With HSE06, we obtain for the CuRh$_{4}$(10-11) surface [R-3m, No. 166] (9.2 Å slab) (remark: doubtful) a N(E) within ~0.2 eV of E$_{F}$ of 0.887 states/eV per atom. With r2SCAN, we obtain for the Au$_{2}$MgCa(11-20) surface [R-3m, No. 166] (7.0 Å slab) a N(E) within ~0.2 eV of E$_{F}$ of 0.384 states/eV per atom.